bare TiN(100), O atom (bonded to C, and to Ti of the surface) of intact adsorbed butanal, coverage 0.86 per nm² | PBEsol ΔSCF on r²SCAN+rVV10 geometries (remark: its lab check passed, but had no case like this) | O 1s core-electron binding energy (CEBE) from EF on a scale anchored to one measured line: 530.62 eV
gaseous WCl5Br | PBE0-D3(BJ) | W-Cl bond distance, center to ligand: 2.283 Å | W-Br bond distance, center to ligand: 2.439 Å | intrinsic atomic orbital charge on the central W: 1.30 e | q_Bader(W), central atom: 2.55 e
SiCl4 adsorbed on bare Rh(111), coverage 1.01 per nm², intact | r²SCAN+rVV10 (remark: this method missed its lab check; at best metastable, as a reacted form is lower in r2SCAN+rVV10) | E_slab+ads − E_slab − E_ads,free: -0.77 eV
amorphous InGaZnO4, O atom (bonded to 2 In and 2 Zn; 3.21 Å from the defect) at interstitial H (charge -1; as a hydroxyl; nearest metals Zn at 2.4 Å, Zn at 2.6 Å, In at 2.8 Å, In at 2.8 Å and In at 2.9 Å) | HSE06 on r²SCAN geometries (remark: such values missed their lab check; a learned potential made the glass; it may ionize in a larger cell; metals trap two of the electrons, and in HSE06 such forms are almost never as stable as charge +1) | C_Q(¹⁷O): -3.90 MHz
hydroxylated α-Al₂O₃(0001) slab carrying 15.3 bridging OH groups per square nanometer of surface, F atom (bonded to Sn; accepting 2 H bonds from O; one of 2 alike) of intact adsorbed SnF4, coverage 0.73 per nm² | HSE06 ΔSCF on r²SCAN+rVV10 geometries (remark: its lab check passed, but had no case like this; at best metastable, as a reacted form is lower; a bond of the surface opens) | fluorine 1s ionisation energy referred to the adsorbate-free surface's vacuum level after calibration against a single measured line: 688.30 eV
free pair of neutral titanium and technetium atoms, lowest electronic state found | scalar-relativistic r²SCAN | relative energy E_rel of the second-lowest vs. the lowest electronic configuration found at 0.35 Å: 0.46 eV | relative energy E_rel of the second-lowest vs. the lowest electronic configuration found at 0.45 Å: 0.18 eV | relative energy E_rel of the second-lowest vs. the lowest electronic configuration found at 0.6 Å: 0.35 eV | relative energy E_rel of the second-lowest vs. the lowest electronic configuration found at 1.6 Å: 0.90 eV | relative energy E_rel of the second-lowest vs. the lowest electronic configuration found at 1.8 Å: 0.33 eV
out-diffusion of oxygen at the C54-TiSi₂(111) surface with Si termination, axes a < b < c, the most weakly bound atom of an adsorbed layer of 10.3 O atoms/nm² (7 per cell), with the others left on the surface, from its most stable site 2.15 to 4.3 Å deep to that up to 2.15 Å deep | rev-vdW-DF2 (remark: not checked against measurements; the clean surface is partly reconstructed) | overall barrier height excluding zero-point energy: 0.26 eV
OH/H-terminated Si(100)-(2×1) (one of each per dimer, all OH on the same side of the dimer row), surface Si atom (bonded to H and 2 Si, and to S of the adsorbate; 1.4 Å below the adsorbate-free surface's top heavy atom) beside adsorbed atomic S, coverage 0.85 per nm² | r²SCAN ΔSCF on r²SCAN+rVV10 geometries (remark: its lab check passed, but had no case like this; a bond of the surface opens) | silicon 2p3/2 ionisation energy referred to the adsorbate-free surface's vacuum level after calibration against a single measured line: 104.46 eV | Si 2p3/2 binding energy shift relative to the substrate peak: 0.89 eV | ΔBE_initial(Si 2p3/2) vs. substrate peak: 0.44 eV | ΔBE_final(Si 2p3/2) vs. substrate peak: 0.45 eV
a-In-Zn-O (cation ratio In:Zn = 1:1), O atom (neighbours Zn at 1.92 Å (which has 4 O), Zn at 2.02 Å (4 O), In at 2.13 Å (6 O), Zn at 2.45 Å (5 O); 2.28 Å from the defect) at an O vacancy (charge 0; the missing O was bonded to 1 In and 3 Zn; nearest metals In at 1.5 Å, Zn at 1.7 Å, Zn at 2.4 Å, Zn at 2.4 Å and In at 3.4 Å), 1 eV broadening, energy scale calibrated to ZnO's measured peak | r²SCAN with half a core hole (remark: not checked against measurements; a learned potential made the glass) | X-ray absorption cross-section σ at O K-edge peak 1 of 3: 1.22 Mb | O K-edge absorption cross section at the 2nd of 3 peaks: 0.90 Mb | σ_abs at the 3rd of 3 O K-edge peaks: 0.45 Mb
zinc-blende gallium monoarsenide, As-site Cl (Cl_As), charge +1, spin 1/2, about C3v symmetry, nucleus: As with 4 Ga at 2.44 to 2.45 Å, 10.19 Å from the atom with the most spin, mean of 3 alike | PBEsol on HSE06 geometries (remark: this charge is never the stable one; the isotropic part lacks core polarization; in a test radical the isotropic part was over 25% off the all-electron value) | ⁷⁵As isotropic hyperfine coupling constant a_iso: 27.1 MHz | ⁷⁵As anisotropic hyperfine constant b (A∥ = a + 2b): 0.32 MHz
Pd(100) with one Pd atom 1.9 Å below the surface replaced by Ta | rev-vdW-DF2 | signed vertical distance of Ta above the clean slab's top atoms: -1.85 Å | shift of Ta from its lattice site: 0.08 Å | nearest-neighbor Ta–Pd distance: 2.69 Å | Ta Bader charge: 1.58 e | maximum host-atom displacement: 0.05 Å
α-cristobalite SiO2(101) with 4.9 single silanols per nm², reaction O-H* + TiI4 → O-TiI3* + HI (first ligand exchange), 1.63 nm² cell | transition-state theory on HSE06-D3(BJ)//r²SCAN+rVV10 with a ωB97M-V cluster correction (remark: r2SCAN+rVV10 missed its lab check on barriers) | log10(r/s⁻¹) per free site from the gas at 1 Torr and 100 °C: 2.5 | log10(r/s⁻¹) per free site from the gas at 1 Torr and 200 °C: 1.8 | log10(r/s⁻¹) per free site from the gas at 1 Torr and 300 °C: 1.3 | log10(r/s⁻¹) per free site from the gas at 1 Torr and 400 °C: 1.0 | log10(kf/s⁻¹) at 100 °C starting from the adsorbed pre-reaction complex: 3.3 | log10(kf/s⁻¹) at 200 °C starting from the adsorbed pre-reaction complex: 5.2